rock-salt SnSe was studied in DFT-HSE06 (remark: doubtful: the k-points may have missed a band edge, or a crossing of bands), where its calculated largest energy gap near the Fermi level equals 0.248 eV and its calculated ε(lowest unoccupied) − ε(highest occupied) equals 0.248 eV. Experiment gives SnSe (Pnma) a band gap of 0.9 eV (approximate).
half-Heusler TaCoSb was studied in DFT-PBE, where its lattice constant a equals 5.967 Å.
Within DFT (LDA), the tetragonal SrMoO4(001) surface (12.2-Å-thick slab) is found to have a calculated direct gap E_g,dir of 3.478 eV.
ScTiN2 (space group Pmmn) was studied in DFT-PBE, where its calculated VBM–CBM gap equals 0.00 eV.
K4ZnP2 (space group R-3m) was studied in DFT-r2SCAN, where its calculated direct gap E_g,dir equals 1.403 eV.
Within DFT-PBE, the (100) surface of ZrNiSi2 (space group Pmn21) (7.7 Å film) is found to have a work function φ of 4.02 eV.
A neutral Cu interstitial defect in TaMoSe4 (space group No. 187) (24-atom simulation cell, with respect to the elemental phases) was studied in PET-OMAD-S (machine-learned potential) (remark: doubtful: it includes the strain energy of another functional's geometry), where its ΔE_f equals 0.51 eV.
Pb substituting for Bi (site 2 of 2) in Bi2FeAlO6 (space group R3) (1 in 6) was studied in DFT-PBE, where its substitution energy E_sub equals 0.97 eV.